Simulation summary

1. ZrTaB4 in P6/mmm: PBE density 9.00 g/cm³, energy above competing phases -20 meV/atom, cohesive energy 7.41 eV/atom, states at Fermi level 0.22 per eV per atom
2. MnRuSi in #62: r²SCAN density 7.27 g/cm³, energy above competing phases -10 meV/atom, cohesive energy 5.26 eV/atom, states at Fermi level 0.41 per eV per atom
3. SbTeCl in P3m1: r2SCAN+D4 density 5.00 g/cm³, energy above competing phases 4 meV/atom
4. MnScO3 in #194: r2SCAN+U density 4.42 g/cm³, energy above competing phases 38 meV/atom; vs expt.: MnScO3 (hexagonal, LuMnO3 type, P63cm): density = 4.48 g/cm³ (X-ray)